Calculated properties

Compound & Symmetry & Theory & Result \\
\hline
Y2AuGa3 & Cm, #8 & r²SCAN & E_f -0.8 eV/atom \\
chalcopyrite-ordered GaSb0.5As0.5 & - & r²SCAN+rVV10 & conduction-band effective mass 0.05 m₀ \\
Cu2FeGeS4 & I-4, #82 & HSE & calculated E_g 1.9 eV \\
NaTl2GdF6 & I4/m, #87 & r²SCAN & Bader volume averaged over Na sites 7.8 Å^3; Bader volume averaged over Tl sites 28.7 Å^3; Bader volume averaged over Gd sites 14.1 Å^3; Bader volume averaged over F sites 15.8 Å^3 \\
Rb4KNp3O12 & I4/mmm, #139 & r²SCAN+U & net magnetization 0.0 μB per atom \\
Sr2LaBiO6 & R-3, #148 & r²SCAN & calculated smallest direct gap including spin–orbit coupling (SOC) 3.06 eV \\
SrMo(PO4)2 & P-1 & HSE & calculated minimum direct energy gap 2.49 eV \\
ZrNb & Pmmn, #59 & r²SCAN & elastic tensor component C44 31.9 GPa; elastic tensor component C55 15.6 GPa; elastic tensor component C66 35.3 GPa \\
beta-mercury(II) chromate & - & r²SCAN & 5d orbital population per Hg atom (occupied states) 9.8; band center ε_5d − E_VBM of occupied Hg states -4.91 eV; 3d orbital population per Cr atom (occupied states) 3.9; band center ε_3d − E_VBM of occupied Cr states -4.06 eV; 2p orbital population per O atom (occupied states) 4.7; band center ε_2p − E_VBM of occupied O states -2.77 eV \\
(H3O)2SnF6·2H2O & P21/c, #14 & r²SCAN+rVV10 & shortest O–H distance 0.98 Å; shortest H–F distance 1.56 Å; shortest Sn–F distance 1.95 Å \\
La2RuAg & P4/mmm, #123 & r²SCAN & interband ε_2 averaged over 800–2500 nm 30 \\
SrMgAl & Imm2 & r²SCAN & saturation magnetic polarisation J_s 0.022 T; spin polarization at E_F 21 % \\
NiPt2F11 & Ibam & r²SCAN+U+rVV10 & Bader volume averaged over Ni sites 9.6 Å^3; Bader volume averaged over Pt sites 11.7 Å^3; Bader volume averaged over F sites 13.0 Å^3 \\
ZrSiSb2 & Pm, #6 & r²SCAN & calculated E_g 0.0 eV \\
SrCu3Au2 & P6/mmm, #191 & r²SCAN & imaginary part of the dielectric constant due to interband transitions at 0.5 eV 76; imaginary part of the dielectric constant due to interband transitions at 0.75 eV 31; imaginary part of the dielectric constant due to interband transitions at 1 eV 17; imaginary part of the dielectric constant due to interband transitions at 1.25 eV 17; imaginary part of the dielectric constant due to interband transitions at 1.5 eV 14; imaginary part of the dielectric constant due to interband transitions at 2 eV 9.1 \\
C16H32N2O9 & C2, #5 & r²SCAN+rVV10 shifted to the HSE06 gap & long-wavelength limit of the optical refractive index n_∞ 1.63; optical dielectric constant 2.65; refractive index n (λ = 589 nm) 1.64; long-wavelength birefringence 0.012; 589 nm birefringence 0.012; Abbe number 76 \\